Calculated properties

crystal, symmetry, system, method, remark, result
"near-interface V_P at the Al₂O₃/InP(001) interface, In-terminated", -, "1.9 Å into the InP from interface 2, the lower cation-terminated (001) face of InP against Al2O3, at a site bonded to 4 In", hybrid DFT (HSE06), one site in one model; one charge is only metastable; includes a wider rearrangement of the stack; this method missed its lab check; includes rebonding, "vertical trap level above EV of InP, charge state -1 → 0 0.88 eV; Franck-Condon shift in the final state of the -1 → 0 charge transition 1.01 eV; ΔQ between the relaxed geometries of charge states 0 and -1 32.2 amu^½ Å"
"bare, unpassivated (101̄0) AlN", -, "C atom (in C9H24HfN3; bonded to 3 H and N; C-N 1.45 Å; one of 2 alike) of reacted Hf(NEtMe)4 (split into C9H24HfN3 (on Al and N) and C3H8N (on Al)), coverage 0.59 × 10¹⁴ cm⁻²", r2SCAN ΔSCF on r2SCAN+rVV10 geometries, not checked against measurements; other products may be lower, "C 1s core-level shift (CLS) vs. C bonded to 3 H and N in gas-phase TEMAH, averaged over 4 such atoms 0.16 eV; initial-state part of the C 1s shift relative to C bonded to 3 H and N in gaseous Hf(NEtMe)4, a mean over 4 such atoms 1.03 eV; C 1s core-level shift, final-state (screening) term, referenced to the average over 4 C bound to 3 H and N in gaseous TEMAH -0.87 eV"
formation of [Cr(C₂H₇NO)(C₂H₈NO)(OH)(H₂O)₂]³⁺ from [Cr(C₂H₈NO)(OH)(H₂O)₄]³⁺ and C₂H₇NO in aqueous solution with release of 2 H₂O, -, "ligand, in any protonation state: ethanolamine", PBE0-D3(BJ)/SMD//B3LYP-D4 with 12 explicit outer waters, the same calculation in ωB97M-V/SMD missed its lab check; the method's mean absolute error on like measurements is 3.3 log units, log10 K_assoc at T = 25 °C 7.5
tetragonal SrTiO3, I4/mcm, "Na on Sr's site next to Na on Sr's site, charge -1, spin 1/2, about C1 symmetry, nucleus: O with 2 Ti at 2.07 Å and 2 Sr at 2.75 to 2.79 Å, with the most spin", r2SCAN on HSE06 geometries, this charge is never the stable one; some of the distortion may be the host's own; in a test radical the isotropic part was over 25% off the all-electron value, isotropic hyperfine parameter a for ¹⁷O -67.2 MHz; anisotropic part b of the ¹⁷O hyperfine interaction (A∥ = a_iso + 2b) -86.8 MHz
the reaction CH3C(O)CHC(CH2)O* → CH3C(O)CHCCH2* + O* on Si-terminated IrSi(011) (axes b < a < c) precovered with 2.5 OH per nm², -, 1.57 nm² cell, r2SCAN+rVV10//rev-vdW-DF2, not checked against measurements, ΔEr (each adsorbed species calculated separately) 0.62 eV
beta-Ga2O3, C2/m, "Fe on Ga's site next to N on O's site, charge +1, spin 5/2, on the Ga site with 6 O at a mean 2.00 Å and the O site with 3 Ga at a mean 1.87 Å, about Cs symmetry, nucleus: Ga with 6 O at 1.93 to 2.07 Å, 3.07 Å from the atom with the most spin, mean of 2 alike", PBEsol on HSE06 geometries, -, CQ(⁶⁹Ga) 9.67 MHz; Voronoi spin population of the atom 0.005 electrons
rock-salt MgO, -, "C incorporated on the Mg sublattice, q = +2, with off-site relaxation of the carbon atom", HSE06 (partly with r2SCAN force constants) + T-matrix, not checked against measurements; the defect's scattering is probably a little low; a charged defect's resonance can depend on the cell's size, "ν_res, lowest resonant scattering frequency of phonons, sharp or broad, from phase shifts 5.6 THz"
BN, F-43m, "Ni on B's site, charge +1, spin 1, about Cs symmetry, nucleus: B with 4 N at 1.53 to 1.57 Å, 2.61 Å from the atom with the most spin, mean of 2 alike", DD-PBE0 on HSE06 geometries, -, isotropic component of the boron-11 hyperfine interaction -2.13 MHz; dipolar hyperfine coupling T of ¹¹B (A∥ = a_iso + 2T) 1.39 MHz; ¹¹B quadrupolar coupling constant CQ -0.26 MHz; Voronoi spin population of the atom 0.003 electrons
monoclinic HfO₂, "P2₁/c, no. 14", "complex of Lu incorporated on the Hf sublattice and La incorporated on the Hf sublattice, charge -1, spin 1/2, about C1 symmetry, nucleus: La with 7 O at 2.24 to 2.45 Å, part of the defect, 2.3 Å from the atom with the most spin", r2SCAN on HSE06 geometries, this charge is never the stable one; the isotropic part lacks core polarization, isotropic HFCC for lanthanum-139 187 MHz; b(¹³⁹La) (A∥ = a_iso + 2b) 55.3 MHz
non-crystalline InGaZnO₄, -, "O atom (bonded to 1 In, 1 Ga and 1 Zn; to 1 In, 1 Ga and 2 Zn without the defect; 3.83 Å from the defect) at interstitial H (charge +1; as a hydroxyl; nearest metals Ga at 2.5 Å, Ga at 2.5 Å, In at 2.8 Å, In at 2.8 Å and Ga at 3.2 Å)", LAK on r2SCAN geometries, such values missed their lab check; a learned potential made the glass; includes a lasting rearrangement of the glass, electric quadrupole coupling constant C_Q of the O-17 nucleus 4.24 MHz
diffusion of P along the Σ11 (113)[11̄0] symmetric tilt GB in fcc Ir, -, -, DFT (r2SCAN), this method missed its lab check, "relative energy of substitutional P, referenced to the most stable P state there 0.00 eV; E(P_Ir + V_Ir pair) − E(most stable P state there) 0.42 eV; ΔE of the P interstitial or interstitialcy vs. the most stable P configuration there 0.58 eV"
hafnon (HfSiO₄), -, K incorporated on the Si sublattice, DFT (r2SCAN), -, N_unpaired (q = -3) 0.0; K local moment for q = +2 (PAW sphere) 0.00 μB; K local moment for q = 0 (PAW sphere) -0.01 μB
iPrOH adsorbed on α-cristobalite SiO2(101) with 4.9 F per nm², -, "intact molecule, surface coverage 0.61 nm^-2", rev-vdW-DF2//r2SCAN+rVV10, not checked against measurements, adsorption energy (negative if bound) -0.44 eV
zinc-blende Si₀.₅Ge₀.₅, -, "Ag incorporated on the Si sublattice, an ordered alloy, charge -2, spin 1/2, about C1 symmetry, nucleus: Si with 4 Ge at 2.40 Å, 6.04 Å from the atom with the most spin", PBEsol on HSE06 geometries, -, Voronoi spin population of the atom 0.018 electrons
elementary step ZrI₄(ads) + SiCl₃(ads) → ZrI₃(ads) + SiCl₃I(ads) on Si-terminated ZrSi₂(021) (c < a < b axis setting), -, -, harmonic transition-state theory on optB88-vdW//rev-vdW-DF2, "the same calculation in rev-vdW-DF2 missed its lab check on barriers; only an estimate, as no saddle converged", "log10 of the forward rate constant in s⁻¹ at 200 °C, per site at unit coverages 2.6; log10 of the forward rate constant in s⁻¹ at 300 °C, per site at unit coverages 4.3; log10 of the forward rate constant in s⁻¹ at 400 °C, per site at unit coverages 5.5; log10 of the reverse rate constant in s⁻¹ at 300 °C, per site at unit coverages 12.4"
Si₂N₂O, "Cmc2₁, no. 36", "complex of B incorporated on the Si sublattice and Al incorporated on the Si sublattice, charge 0, spin 1, about C1 symmetry, nucleus: Si with 1 O at 1.62 Å and 3 N at 1.66 to 1.82 Å, 3.23 Å from the atom with the most spin", r2SCAN on HSE06 geometries, -, Voronoi spin population of the atom -0.012 electrons
RhAl, "Pm3̄m, no. 221", "interstitial I, preferred site, I with 2 Al and 4 Rh as neighbors, host Al displaced from regular lattice positions, HI as I source and H₂ as by-product", DFT (r2SCAN), "not checked against measurements; the small cell strains the interstitial, raising its energy", solution energy E_sol excluding zero-point energy 12.60 eV; ZPE-corrected solution energy 12.63 eV
baddeleyite (ZrO₂), -, "Ba incorporated on the Zr sublattice, overall spin moment 1 μB when the defect charge is +1, 0 μB when it is 0", DD-r2SCAN, the same atoms are lower as another defect; such values missed their lab check, "Eem^vert (e⁻ capture, initial q = +1) 3.41 eV"
V_S–2F complex near the a-Al₂O₃/monolayer MoS₂ interface, -, "within 1L MoS₂, 1.5 Å away from interface no. 1", r2SCAN+rVV10, one site in one model; includes a wider rearrangement of the stack; an unsure charge correction; its depth differs with its charge; not checked against measurements, "EB (positive = exothermic binding) from 2 atomic F, same charge -2 on both sides of the reaction 8.50 eV"
wurtzite ZnO, "P6₃mc, no. 186", "K incorporated on the Zn sublattice, in the q = -1 charge state", PBEsol (partly with r2SCAN force constants) + T-matrix, not checked against measurements; the defect's scattering is probably a little low; a charged defect's resonance can depend on the cell's size, "ν_res, lowest resonant scattering frequency of phonons, sharp or broad, from phase shifts 1.8 THz"
gaseous CoClBr2, -, name: dibromochlorocobalt, G0W0@ωB97X-D3(BJ)//ωB97X-D3(BJ), not checked against measurements, "IE of occupied level 13, numbered from the top with degenerate levels merged 12.7 eV; IE of occupied level 14, numbered from the top with degenerate levels merged 12.8 eV; IE of occupied level 15, numbered from the top with degenerate levels merged 12.8 eV; IE of occupied level 16, numbered from the top with degenerate levels merged 13.0 eV; IE of occupied level 17, numbered from the top with degenerate levels merged 13.7 eV; IE of occupied level 18, numbered from the top with degenerate levels merged 13.9 eV"
"Ru(0001) + 1/4 ML O (hcp hollows, 2×2)", -, "band of the antisymmetric C-H stretch of CH3 bonded to N (the 2nd highest in wavenumber of 3 such; 2 modes per cell) at the reacting site after the step Hf(NMe2)4 → Hf(NMe2)3* + NMe2*, cell area 1.0 nm²", r2SCAN+rVV10, the product may have lower forms, mean bond length ⟨r⟩ of the stretching bonds 1.100 Å; longitudinal Cartesian force constant between the bonded atoms 27.7 eV/Å²
"thermal ALD of NiAl on Al/Ni-terminated NiAl(110) from Ni(CO)4, then Al(N(CH3)2)3, then H2", -, "doses: 10 Pa for 2 s then 100 Pa for 10 s then 100 Pa for 10 s, with 5 s purges", a mean-field microkinetic model on rev-vdW-DF2 (worse than guessing on published processes), "this model missed its lab check; growth from the precursor alone may be false; the model has no sink for the precursor's carbon, so any that stays limits growth; unlimited, CVD-like growth from an endless supply of gas, off the film's composition, with solid C favoured", net number of Al atoms deposited per unit area per cycle at 400 °C 22000 atoms/nm²; net number of Ni atoms deposited per unit area per cycle at 400 °C 160000 atoms/nm²
a single Ti adatom at a B step (with a triangular microfacet) of Hf(0001), -, -, transition-state theory on PBEsol, "the same calculation in r2SCAN+rVV10 missed its lab check on barriers; functionals disagree on its spin; the prefactor is assumed, and may be tenfold off", exchange rate per path for step descent at 25 °C 1.9e+09 s⁻¹; exchange rate per path for step descent at 100 °C 7.8e+09 s⁻¹; exchange rate per path for step descent at 250 °C 4e+10 s⁻¹; exchange rate per path for step descent at 400 °C 9.8e+10 s⁻¹